Computed values

1. AlGeTe [P-3m1]: r2SCAN+D4 formation energy -0.31 eV per atom
2. Ca(BF4)2 [Pnma]: DFT (r2SCAN) formation energy -3.45 eV per atom